{"formula": "Pd4AuAgSn4", "sg": "Pm", "xc": "optB88-vdW", "volume per atom [A^3/atom]": 20.5}
{"formula": "anti-NiAs-type niobium nitride", "xc": "DFT (PBEsol)", "remark": "without LO-TO splitting", "top zone-centre optical mode [1/cm]": 662}
{"formula": "hexagonal ordered Na₀.₅Li₀.₅S", "sg": "P6₃/mmc", "case": "+0.8% uniaxial strain along [1-100]", "xc": "DFT (PBEsol)", "average lateral strain [%]": -0.219}
{"formula": "rhombohedral ordered In₀.₄Ga₀.₆P₀.₂Sb₀.₈", "sg": "R3m", "xc": "WC", "volume per atom [A^3/atom]": 29.8}
{"formula": "rhombohedral GeBi₂S₂Te₂", "sg": "R3m", "xc": "DFT-LDA", "volume per atom [A^3/atom]": 26.3}
{"formula": "rhombohedral LiZn₃SbO₆", "sg": "R3̄c", "xc": "PW91", "remark": "doubtful: it includes the strain energy of another functional's geometry", "heat of formation [eV per atom]": -1.42}
{"formula": "hexagonal CuCd₄P₃", "sg": "P6̄m2", "case": "at 1 GPa", "xc": "DFT (PBEsol)", "volume per atom [A^3/atom]": 19.4}
{"formula": "tetragonal Mg₂SnPCl₃", "sg": "P4/mmm", "xc": "PET-MAD-S 1.6 (machine-learned potential)", "lowest zone-centre optic mode frequency (negative when imaginary) [1/cm]": 49.59}
{"formula": "SnPt2Se6", "sg": "P-3m1", "case": "-2.4% uniaxial strain along [1-100]", "xc": "PBE+D3(BJ)", "volume per atom [A^3/atom]": 21.6}
{"formula": "ZrMoS4", "sg": "P2/m", "case": "at 4 GPa", "xc": "GFN1-xTB (tight binding)", "remark": "doubtful: it relaxed to a cell whose proportions differ from the given one's by over 8%", "volume per atom [A^3/atom]": 18.4}
{"formula": "trigonal NbSbI", "sg": "P3m1", "xc": "PBE+D3(BJ)", "heat of formation [eV per atom]": -0.17}
{"formula": "monoclinic Ge₂Sb₂S₅", "sg": "Cm", "case": "+2% biaxial strain in the (001) plane", "xc": "r2SCAN meta-GGA", "volume per atom [A^3/atom]": 24.7}